Compound	Symmetry	Functional	E_form [eV/atom]
NaSb3Zn4	P-6m2, no. 187	r2SCAN	-0.18
Cs2AcBr5	C2/c	r2SCAN+rVV10	-2.21
Rb2FeI4	P21/m	r2SCAN+rVV10	-1.12
BiCa6O8	Fm-3m, no. 225	r2SCAN	-2.77